First-principles data

- beta-Si$_{3}$N$_{4}$ (space group P6$_{3}$/m), Ge-Ge pair (Ge$_{\mathrm{Si}}$–Ge$_{\mathrm{Si}}$), charge -1, spin 1/2, about C1 symmetry, nucleus: Si with 4 N at 1.73 to 1.74 Å, 4.51 Å from the atom with the most spin: HSE06 (remark: this charge is never the stable one; the isotropic part lacks core polarization) isotropic ²⁹Si hyperfine coupling a -20.6 MHz, axial ²⁹Si hyperfine coupling b (A∥ = a + 2b) -1.02 MHz
- 4H-SiC (space group P63mc), C on Si's site next to vanadium (V, which isn't a vacancy) on Si's site, 4H polytype, charge 0, spin 1/2, on the quasi-cubic site of Si and the quasi-cubic site of Si, about C1 symmetry, nucleus: Si with 4 C at 1.87 to 1.89 Å, 3.15 Å from the atom with the most spin: DD-PBE0 on HSE06 geometries (remark: the isotropic part lacks core polarization) isotropic ²⁹Si hyperfine coupling a -25.6 MHz, axial ²⁹Si hyperfine coupling b (A∥ = a + 2b) -1.93 MHz
- HfSiO$_{4}$ (space group I4$_{1}$/amd), vacancy-Ti pair (V$_{\mathrm{O}}$–Ti$_{\mathrm{Hf}}$), charge +1, spin 1/2, about Cs symmetry, nucleus: Si with 4 O at 1.63 to 1.65 Å, 3.56 Å from the atom with the most spin: PBEsol on HSE06 geometries (remark: the isotropic part lacks core polarization) isotropic ²⁹Si hyperfine coupling a -16.3 MHz, axial ²⁹Si hyperfine coupling b (A∥ = a + 2b) -0.72 MHz
- Si-I, Sb-Au pair (Sb$_{\mathrm{Si}}$–Au$_{\mathrm{Si}}$), charge +1, spin 1/2, about Cs symmetry, nucleus: Si with 3 Si at 2.32 to 2.35 Å and 1 Au at 2.42 Å, with the most spin: HSE06 (remark: the ground state is unsure; the isotropic part lacks core polarization) isotropic ²⁹Si hyperfine coupling a -86.3 MHz, axial ²⁹Si hyperfine coupling b (A∥ = a + 2b) -34.0 MHz
- Si$_{2}$N$_{2}$O (space group Cmc2$_{1}$), F-B pair (F$_{\mathrm{O}}$–B$_{\mathrm{Si}}$), charge -1, spin 1/2, about C1 symmetry, nucleus: Si with 1 F at 1.69 Å and 3 N at 1.79 to 1.91 Å, with the most spin: PBEsol on HSE06 geometries (remark: this charge is never the stable one; the isotropic part lacks core polarization) isotropic ²⁹Si hyperfine coupling a -954 MHz, axial ²⁹Si hyperfine coupling b (A∥ = a + 2b) -40.0 MHz
- low quartz (SiO$_{2}$), Cd replacing Si, charge +1, spin 3/2, about C1 symmetry, nucleus: Si with 4 O at 1.59 to 1.67 Å, 4.01 Å from the atom with the most spin: DD-PBE0 on HSE06 geometries (remark: a lower, rearranged state exists; the isotropic part lacks core polarization) isotropic ²⁹Si hyperfine coupling a 13.0 MHz, axial ²⁹Si hyperfine coupling b (A∥ = a + 2b) -0.33 MHz